Compound; Symmetry; System; Functional; Remark; Result
ZrMo2Si6; C222; -; r²SCAN+rVV10; doubtful: the average over energy may be far from the value at the Fermi level itself, and can even change the other way; density of states within about 0.2 eV of the Fermi level 0.238 states/eV per atom
orthorhombic CoB (cobalt monoboride); Cmcm; +1.12% shear strain between [010] and [100]; DFT (LDA); -; "density of states within about 0.2 eV of the Fermi level 0.354 states/eV per atom; mean Fermi velocity 3.210 10⁵ m/s"
hexagonal Al₃ZnCa₃Ge₂; P6̄2m; -; DFT-HSE06; -; density of states within about 0.2 eV of the Fermi level 0.266 states/eV per atom
tetragonal Zn₂LaMg₂; I4/mmm; -2% biaxial strain in the (110) plane; HISS+SOC; -; "density of states within about 0.2 eV of the Fermi level 0.617 states/eV per atom; energy relative to the unstrained cell 6.928 meV/atom; mean in-plane stress, positive in tension -2.418 GPa"
L21 InPd₂Zr; -; -; DFT (LDA); -; "density of states within about 0.2 eV of the Fermi level 0.665 states/eV per atom; mean Fermi velocity 3.920 10⁵ m/s"
triclinic W₈TaZr; P1̄; -; DFT-PBEsol; -; "density of states within about 0.2 eV of the Fermi level 0.448 states/eV per atom; shear modulus (Hill average) 121.8 GPa; Young's modulus (Hill average) 318.8 GPa; Poisson's ratio (Hill average) 0.309; longitudinal speed of sound in a polycrystal 4.971 km/s; transverse speed of sound in a polycrystal 2.614 km/s"
rhombohedral GeSi₇C₂; R3m; at 4 GPa; GFN1-xTB (tight binding); -; density of states within about 0.2 eV of the Fermi level 0.076 states/eV per atom
Ba2Zn3Sn; Pmm2; -; vdW-DF-C09; -; density of states within about 0.2 eV of the Fermi level 0.663 states/eV per atom
B2 ZnRh; -; -; DFT-PBEsol; -; "density of states within about 0.2 eV of the Fermi level 0.779 states/eV per atom; mean Fermi velocity 4.729 10⁵ m/s; Drude plasma energy (mean over directions) 7.138 eV; resistivity times mean free path, ρλ (mean over directions) 7.280 10⁻¹⁶ Ω m²"
tetragonal CuPt₂; I4/mmm; -; HISS; -; "density of states within about 0.2 eV of the Fermi level 0.585 states/eV per atom; mean Fermi velocity 6.408 10⁵ m/s"
trigonal La₂SrSe₃; P3̄m1; -; DFT-r2SCAN; -; "density of states within about 0.2 eV of the Fermi level 0.413 states/eV per atom; Drude plasma energy (mean over directions) 2.785 eV; Drude plasma energy (in the basal plane) 3.273 eV; Drude plasma energy (along c) 1.358 eV; resistivity times mean free path, ρλ (mean over directions) 31.41 10⁻¹⁶ Ω m²; resistivity times mean free path, ρλ (along c) 108.3 10⁻¹⁶ Ω m²"
In3Al2Bi2; C2/m; -; DFT-PBEsol; -; density of states within about 0.2 eV of the Fermi level 0.430 states/eV per atom
tetragonal Zn₂TaSi; P4/mmm; -; optB88-vdW; -; "density of states within about 0.2 eV of the Fermi level 0.493 states/eV per atom; mean Fermi velocity 5.690 10⁵ m/s"
tetragonal FeGaCu₂Te₄; I4̄; -; DFT (LDA); -; "density of states within about 0.2 eV of the Fermi level 0.683 states/eV per atom; spin polarisation near the Fermi level -21.96 %; largest spin moment on one atom 2.676 μB"
tetragonal Co₂TaMg; P4/mmm; -; DFT-PBEsol; -; "density of states within about 0.2 eV of the Fermi level 0.766 states/eV per atom; mean Fermi velocity 2.772 10⁵ m/s; spin polarisation near the Fermi level 18.13 %; largest spin moment on one atom 0.313 μB"
Ta2CoAl3; R-3m; at 10 GPa; DFT-HSE06; -; density of states within about 0.2 eV of the Fermi level 0.482 states/eV per atom
cubic RuTa₃; Fm3̄m; -; OFR2; -; "density of states within about 0.2 eV of the Fermi level 0.600 states/eV per atom; mean Fermi velocity 5.134 10⁵ m/s"
hexagonal Pd₂B; P6₃/mmc; -; SCAN; -; density of states within about 0.2 eV of the Fermi level 0.524 states/eV per atom
Ti2GaS; R3m; -; DFT-PBEsol; -; "density of states within about 0.2 eV of the Fermi level 0.752 states/eV per atom; mean Fermi velocity 2.587 10⁵ m/s; shear modulus (Hill average) 63.23 GPa; Young's modulus (Hill average) 161.7 GPa; elastic constant C11 186.3 GPa; elastic constant C12 72.57 GPa"
Ir3Zn; I4/mmm; -; DFT-PBEsol; -; "density of states within about 0.2 eV of the Fermi level 0.548 states/eV per atom; mean Fermi velocity 4.709 10⁵ m/s; shear modulus (Hill average) 139.6 GPa; Young's modulus (Hill average) 364.0 GPa; elastic constant C11 442.0 GPa; elastic constant C12 247.1 GPa"
tetragonal Ag₂MgBaSi; I4̄m2; -; N12; -; density of states within about 0.2 eV of the Fermi level 0.413 states/eV per atom
Hf2ZrC3; I4/mmm; -; BEEF-vdW; -; density of states within about 0.2 eV of the Fermi level 0.137 states/eV per atom
orthorhombic Al₂CoY; Cmcm; +1.5% uniaxial strain along [100]; HISS; -; "density of states within about 0.2 eV of the Fermi level 0.473 states/eV per atom; energy relative to the unstrained cell 1.550 meV/atom; uniaxial stress, positive in tension 2.038 GPa"
tetragonal VTiGe; P4/nmm; +2.4% shear strain between [001] and [110]; DFT (LDA); -; density of states within about 0.2 eV of the Fermi level 0.567 states/eV per atom